Sr$_{6}$Nb$_{2}$O$_{11}$ (P1, triclinic) by DFT (r2SCAN) (remark: without LO-TO splitting) => highest zone-center phonon 778 cm⁻¹
AlSe (aluminum monoselenide) (C2/m, monoclinic) by r2SCAN+rVV10 (remark: without LO-TO splitting) => highest zone-center phonon 474 cm⁻¹
Sr$_{5}$SnS$_{6}$ (C2/m, monoclinic) by r2SCAN+rVV10 (remark: without LO-TO splitting) => highest zone-center phonon 250 cm⁻¹
SrNpN3 (C2/m) by DFT (r2SCAN) (remark: has imaginary modes; without LO-TO splitting) => highest zone-center phonon 834 cm⁻¹
Zn3(AsO4)2 (P21/c) by DFT (r2SCAN) (remark: without LO-TO splitting) => highest zone-center phonon 904 cm⁻¹
Ag2MgInF7 (Imma) by DFT (r2SCAN) (remark: has imaginary modes; without LO-TO splitting) => highest zone-center phonon 561 cm⁻¹
hexagonal sodium bismuthide (P6$_{3}$/mmc, hexagonal) by r2SCAN+rVV10 (remark: without LO-TO splitting) => highest zone-center phonon 196 cm⁻¹
Al$_{2}$VO$_{5}$ (Cmcm, orthorhombic) by r2SCAN+U (remark: without LO-TO splitting) => highest zone-center phonon 911 cm⁻¹